First-principles data

pyrite-type O2Sn, hydrogen at an interstitial site, optimal growth conditions for forming the defect by r2SCAN with HSE06 band edges => charge-state +1 formation energy (EF at the VB maximum) -2.35 eV, charge-state 0 formation energy (EF at the VB maximum) 0.21 eV
GaS3Y in Ama2, sulfur antisite on the gallium site, optimal growth conditions for forming the defect by r2SCAN+rVV10 with HSE06 band edges (remark: further charges may be stable) => charge-state -3 formation energy (EF at the VB maximum) 7.93 eV
Cl3NbSe in P2/c, sulfur replacing chlorine, 4g site at (0.25, 0.05, 0.8), under growth conditions most favorable to the defect by r2SCAN+rVV10 with HSE06 band edges => charge-state +1 formation energy (EF at the VB maximum) 1.53 eV, charge-state 0 formation energy (EF at the VB maximum) 0.77 eV, charge-state -1 formation energy (EF at the VB maximum) 1.72 eV
O8P2SnSr in C2/c, lithium replacing strontium, optimal growth conditions for forming the defect by r2SCAN with HSE06 band edges (remark: further charges may be stable) => charge-state 0 formation energy (EF at the VB maximum) 1.94 eV, charge-state -1 formation energy (EF at the VB maximum) 3.59 eV
emplectite BiCuS2, native sulfur interstitial, optimal growth conditions for forming the defect by r2SCAN+rVV10 with HSE06 band edges => charge-state +2 formation energy (EF at the VB maximum) 2.87 eV, charge-state +1 formation energy (EF at the VB maximum) 2.05 eV, charge-state 0 formation energy (EF at the VB maximum) 2.02 eV, charge-state -1 formation energy (EF at the VB maximum) 3.54 eV, charge-state -2 formation energy (EF at the VB maximum) 4.44 eV
Ag2MgSiS4 in I-4, Dy on Ag's site, site 2c at 0 0.5 0.25, in the growth that favours it most by r2SCAN with HSE06 band edges (remark: further charges may be stable) => charge-state +2 formation energy (EF at the VB maximum) -0.06 eV, charge-state +1 formation energy (EF at the VB maximum) 1.89 eV, charge-state 0 formation energy (EF at the VB maximum) 4.43 eV
chalcopyrite As2GeZn, arsenic antisite on the zinc site, optimal growth conditions for forming the defect by r2SCAN with HSE06 band edges (remark: further charges may be stable) => charge-state +2 formation energy (EF at the VB maximum) 1.18 eV, charge-state +1 formation energy (EF at the VB maximum) 1.32 eV, charge-state 0 formation energy (EF at the VB maximum) 2.25 eV, charge-state -1 formation energy (EF at the VB maximum) 3.18 eV, charge-state -2 formation energy (EF at the VB maximum) 4.60 eV, charge-state -3 formation energy (EF at the VB maximum) 5.93 eV
Hf2RuPdBi2 in I-42d, Pd vacancy, in the growth that favours it most by r2SCAN with HSE06 band edges => charge-state 0 formation energy (EF at the VB maximum) 1.26 eV